Simulation summary

compound & space group & system & functional & HSE06 donor ionization energy [eV] & defect acceptor charge transition level (CTL) relative to E_V from the HSE06 hybrid functional [eV] & HSE06 depth of the defect's deepest level from the nearer band edge [eV] \\
\hline
beta-Ga2O3 & C2/m & Mn on Ga's site & the study of a defect in HSE06 (on r2SCAN's structures) & 2.84 & 2.91 & 1.34 \\